DFT results

We ran r²SCAN on Sr2TeSe2 (I4/mmm) (P = 2 GPa) and found that its hole conductivity effective mass (directional harmonic mean) is 0.543 m_e. We ran LDA on MgNa2SnS4 (P-42m) (fixed MgAg2SnS4 cell) (remark: doubtful) and found that its hole conductivity effective mass (directional harmonic mean) is 2.198 m_e. When SnH3BCl5NSi (P21/m) is calculated with rVV10, the hole conductivity effective mass (directional harmonic mean) is 3.036 m_e. We ran PBEsol on KClF6 (R-3m) and found that its hole conductivity effective mass (directional harmonic mean) is 4.582 m_e, its elastic stiffness constant C11 is 27.85 GPa, its elastic stiffness constant C12 is 12.92 GPa, its elastic stiffness constant C13 is 5.29 GPa and its elastic stiffness constant C33 is 35.57 GPa. We ran HSE06 on BaSrYNbO6 (I-4) (remark: doubtful: two programs disagree under PBEsol) and found that its hole conductivity effective mass (directional harmonic mean) is 2.832 m_e. When SnGeS2Se2 (Cm) (biaxially strained by +2% in the (100) plane, cell otherwise fixed) is calculated with HSE06+D3 (remark: doubtful), the hole conductivity effective mass (directional harmonic mean) is 0.564 m_e. We ran r²SCAN on UO2F2 (R-3m) and found that its hole conductivity effective mass (directional harmonic mean) is 4.020 m_e. When SrSnF6 (R-3m) is calculated with PBEsol (remark: doubtful), the hole conductivity effective mass (directional harmonic mean) is 2.723 m_e. When LuAgSSe (C2/m) is calculated with PBEsol, the hole conductivity effective mass (directional harmonic mean) is 0.334 m_e. We ran rSCAN on Ba2AlNbO6 (Fm-3m) and found that its hole conductivity effective mass (directional harmonic mean) is 1.198 m_e. When Mg2La3YO8 (Amm2) is calculated with LAK (remark: doubtful), the hole conductivity effective mass (directional harmonic mean) is 1.994 m_e. We ran LDA on YOCl (R-3m) and found that its hole conductivity effective mass (directional harmonic mean) is 1.532 m_e. We ran r2SCAN+D3(BJ) on C6H6BrN (P21/m) (P = 1.5 GPa) (remark: doubtful) and found that its hole conductivity effective mass (directional harmonic mean) is 3.689 m_e. When Ca2WSeO8 (P2/c) is calculated with PBEsol, the hole conductivity effective mass (directional harmonic mean) is 2.280 m_e. When Ba2AuSe2Br (R-3m) is calculated with PBEsol (remark: doubtful), the hole conductivity effective mass (directional harmonic mean) is 1.237 m_e. We ran r2SCAN+D3(BJ) on Ge2H6Zn (P21/c) and found that its hole conductivity effective mass (directional harmonic mean) is 1.092 m_e. When ZnO (P3m1) (+2.4% uniaxial strain parallel to [11-20]) is calculated with r²SCAN, the hole conductivity effective mass (directional harmonic mean) is 0.559 m_e, the median optical excitation energy is 7.897 eV, the ΔE vs. the undeformed cell is 2.326 meV per atom and the applied uniaxial stress (σ > 0 for tension) is 2.683 GPa. As measured, unstrained ZnO (wurtzite, P63mc) has a hole mass of 0.59 m_e (single value). We ran PBEsol on TiSn3S7Se (R3m) (-2% uniaxial strain parallel to [0001]) (remark: doubtful: the gap is so narrow that the bands may be inverted) and found that its hole conductivity effective mass (directional harmonic mean) is 0.822 m_e. We ran PBEsol on NaInP (P-1) (remark: doubtful: the gap is so narrow that the bands may be inverted) and found that its hole conductivity effective mass (directional harmonic mean) is 0.291 m_e. When ordered Hf0.25Ti0.75O2 (Immm) (-0.8% uniaxial strain parallel to [100]) is calculated with PBEsol, the hole conductivity effective mass (directional harmonic mean) is 2.751 m_e, the ΔE vs. the undeformed cell is 0.855 meV per atom and the applied uniaxial stress (σ > 0 for tension) is -3.159 GPa. When Sr3Al2O6 (I4/mmm) (biaxial ε_∥ = -1.2%, (100) plane) is calculated with LDA, the hole conductivity effective mass (directional harmonic mean) is 1.054 m_e. When MgGa2GeO6 (R3) (fixed MgGa2SnO6 cell) is calculated with PBEsol, the hole conductivity effective mass (directional harmonic mean) is 1.964 m_e and the median optical excitation energy is 8.849 eV. We ran rVV10 on C10H6O6 (C2/c) (P = 1.5 GPa) (remark: doubtful) and found that its hole conductivity effective mass (directional harmonic mean) is 2.438 m_e. We ran r²SCAN on ordered Mg0.5Cd0.5S (P-4m2) and found that its hole conductivity effective mass (directional harmonic mean) is 0.608 m_e, its G_H is 18.93 GPa, its isotropic Young's modulus in the Voigt–Reuss–Hill (VRH) scheme is 51.46 GPa, its elastic stiffness constant C11 is 92.89 GPa and its elastic stiffness constant C12 is 36.56 GPa. We ran r²SCAN on Mg6SeS2Te3 (P31m) (biaxial ε_∥ = -0.5%, (0001) plane) (remark: doubtful) and found that its hole conductivity effective mass (directional harmonic mean) is 0.508 m_e. When ZnPb3O4 (Amm2) is calculated with mBJ (remark: doubtful), the hole conductivity effective mass (directional harmonic mean) is 2.334 m_e. When Rb2Ag2HfS4 (C222) is calculated with r²SCAN, the hole conductivity effective mass (directional harmonic mean) is 0.871 m_e, the G_H is 12.10 GPa, the isotropic Young's modulus in the Voigt–Reuss–Hill (VRH) scheme is 31.30 GPa, the ν (Hill average) is 0.294 and the longitudinal wave speed c_L in a polycrystal is 2.992 km/s. We ran optB86b-vdW+U+SOC on Pb2CN2Cl2 (C2/m) and found that its hole conductivity effective mass (directional harmonic mean) is 0.610 m_e. When a sheet of CdBr2 is calculated with LDA, the hole conductivity effective mass (directional harmonic mean) is 0.710 m_e. We ran LDA on Ba2CdO3 (I4/mmm) (fixed Sr2CdO3 cell) (remark: doubtful) and found that its hole conductivity effective mass (directional harmonic mean) is 0.834 m_e. We ran LDA on Cd2SeTe (P-4m2) (+3% uniaxial strain along [100]) and found that its hole conductivity effective mass (directional harmonic mean) is 0.129 m_e, its ΔE vs. the undeformed cell is 3.695 meV per atom and its applied uniaxial stress (σ > 0 for tension) is 1.300 GPa. We ran rVV10 on C10H6Cl2N2S2 (P-1) (at 4 GPa) and found that its hole conductivity effective mass (directional harmonic mean) is 3.434 m_e.